Computed values

Crystal & Space group & System & Functional & Result \\
\hline
monoclinic C$_{5}$H$_{13}$NO & #14 & - & r2SCAN+rVV10 & splitting of the top two valence bands 0.00 eV \\
Mn14FeGa & Cmmm & - & r2SCAN meta-GGA & PDOS(E$_{F}$) of manganese 3d orbitals per eV per atom of Mn 0.50; PDOS(E$_{F}$) of iron 3d orbitals per eV per atom of Fe 0.51; PDOS(E$_{F}$) of gallium 4s orbitals per eV per atom of Ga 0.061; PDOS(E$_{F}$) of gallium 4p orbitals per eV per atom of Ga 0.27 \\
tetragonal CIrLa & #131 & iridium-193 Mössbauer spectra & r2SCAN meta-GGA & δ$_{IS}$ (Ir, rel. to Ir metal) 1.83 mm/s \\
trigonal MgO$_{6}$TeTi & #163 & - & HSE06 hybrid DFT & theoretical band-gap energy 4.2 eV \\